r2SCAN+rVV10 run on Pt(MeCp)Me3 adsorbed on bare Ru(0001), coverage 0.99 per nm², intact (remark: partly dissociated, with a bond stretched by over 18%; at best metastable, as a reacted form is lower in r2SCAN+rVV10) finished: shortest Pt_ads–Ru_surf bond distance = 2.90 Å, shortest C_ads–Ru_surf bond distance = 2.18 Å, shortest H_ads–Ru_surf bond distance = 1.84 Å, largest-magnitude change in Pt-C bond length on adsorption (signed) = 0.637 Å, largest-magnitude change in C-H bond length on adsorption (signed) = 0.100 Å, largest Δr(C–C) upon adsorption = 0.067 Å